r2SCAN+rVV10 gives the band of the rock of CH3 bonded to N (mixed with the antisymmetric N-C stretch of CH3 bonded to N; the 3rd highest in wavenumber of 3 such; 2 modes per cell) at the reacting site after the step Hf-O-H* + Hf(NMe2)4 → Hf-O-Hf(NMe2)3* + HNMe2 (earlier: HfCl4 binds at O-H and loses Cl as HCl, then H2O replaces the grafted group's Cl with OH, releasing HCl (three times)) on (101) surface of α-cristobalite SiO2 with 4.9 Q³ silanols/nm² (1.6 nm² cell) (remark: such values missed their lab check in r2SCAN+rVV10; the product may have lower forms) an intensity-weighted harmonic frequency ΣI_iω_i/ΣI_i of 1070 cm⁻¹ and a harmonic band position after H → D exchange of 827 cm⁻¹.